Simulation summary

Q: What does HSE06 give for K7P3 (P21/m)?
A: The calculated band gap is 0.00 eV.

Q: What does r2SCAN+rVV10 give for GeAsSe (Pnna) (treated as non-magnetic)?
A: The calculated band gap is 1.81 eV.